| Compound | Symmetry | Case | Method | Remark | Result |
|---|---|---|---|---|---|
| Ru_i in amorphous WN | - | initially placed in the largest voids and relaxed, averaged over sites | PBEsol on r2SCAN geometries | not checked against measurements; a learned potential made the glass | solution energy (against bulk Ru) 0.49 eV |
| scandium trialuminide | #221 | point defect Au_Sc, chemical-potential range limited by precipitation of the pure elements or by vacancies forming spontaneously, without other compounds as competing phases | r2SCAN meta-GGA | not checked against measurements | solution energy (Al-rich, Au from bulk Au) 0.69 eV; solution energy (Sc-rich, Au from bulk Au) 2.65 eV |
| extra Cu atom in densified amorphous SiO2 | - | -1 charge state, Fermi level at the middle of the gap, averaged over supercells using the most stable site in each | r2SCAN meta-GGA | not checked against measurements; the glass is a bond-switching model | solution energy (against bulk Cu) 3.92 eV; solution energy (against a free Cu atom) 0.02 eV |
| trinickel aluminide | #221 | V_Al–B complex, relative to the defect-free crystal, B adjacent to 8 Ni, B2H6 as B source and H2 as by-product, pure Al as reservoir for the removed Al | RPBE on rescaled r2SCAN geometries | not checked against measurements; run without spin, though r2SCAN would give the crystal moments | solution energy (without zero-point energy) 2.55 eV; solution energy (with zero-point energy from r2SCAN) 2.17 eV |
| titanium disilicide | #70 | point defect Au_Si, chemical-potential range limited by precipitation of the pure elements or by vacancies forming spontaneously, without other compounds as competing phases | optB86b-vdW on r2SCAN geometries | not checked against measurements | solution energy (Ti-rich, Au from bulk Au) 0.81 eV; solution energy (Si-rich, Au from bulk Au) 1.63 eV |
| NiSi | Pnma | Ti on Ni's site | RPBE on r2SCAN geometries | not checked against measurements | solution energy (against bulk Ti and bulk Ni) 1.19 eV |
| amorphous SiO2 (OH/Si = 1/6, modeled as Si36O75H6) | - | one H2 molecule, lowest-energy interstitial site of one cell, centre 3.14 Å from the nearest pristine host atom, shortest contact with the host H···O 2.93 Å | r2SCAN on r2SCAN+rVV10 geometries | not checked against measurements; the glass is a bond-switching model | solution energy (from the free gas, negative if bound) -0.05 eV |
| iridium | #225 | point defect Si_Ir | r2SCAN meta-GGA | not checked against measurements | solution energy (against bulk Si) -0.47 eV |